First-principles data

crystal  space group  system  functional  remark  result
Nb8Pt  -  (110)-cut slab, about 14 Å thick  hybrid DFT (HSE06)  -  density of states within about 0.2 eV of the Fermi energy 0.759 states/eV per atom
monoclinic TiSn2TaSe3S5  #6  -  r²SCAN+D3(BJ)  -  average distance from S to its 3 nearest neighbors 2.525 angstrom; average distance from Se to its 3 nearest neighbors 2.651 angstrom
orthorhombic TaW2Mo  #71  (010) facet, 6.7 Å film  vdW-DF3-opt1  -  WF 4.9 eV
hexagonal MgIr2  #194  (10-10) facet, 4.5 Å film  DFT (r2SCAN)  -  density of states within about 0.2 eV of the Fermi energy 0.668 states/eV per atom
orthorhombic InMnF3  #40  -  DFT (PBEsol)  not the ground state  atomic volume 18 Å³/atom
V3Rh7  -  (100)-cut slab, about 13 Å thick ({110} on the underlying cubic axes), with Pt for the outermost Rh  hybrid DFT (HSE06)  -  density of states within about 0.2 eV of the Fermi energy 0.509 states/eV per atom
tetragonal Ta3WMo4  #123  neutral tantalum antisite on the molybdenum site (8-fold site), 32-atom cell  r²SCAN-L  -  density of states within about 0.4 eV of the Fermi energy 0.626 states/eV per atom
trigonal TaMoFe4  #164  -  DFT (PBEsol)  doubtful  atomic volume 12 Å³/atom
rhombohedral Sc2SnN  #166  (11-20) facet, 4.9 Å film  optB88-vdW  doubtful: it includes the strain energy of another functional's geometry  γ_surf 1.6 J/m^2
tetragonal MoRh4  #139  -  DFT (r2SCAN)  -  atomic volume 14 Å³/atom
rhombohedral MgIn2SnO6  #146  -  rSCAN  doubtful: it includes the strain energy of another functional's geometry  E_f -2.1 eV/atom
trigonal MgHf2Ni4Al  #164  (11-20) facet, 10.3 Å film  r²SCAN+rVV10  -  density of states within about 0.2 eV of the Fermi energy 0.647 states/eV per atom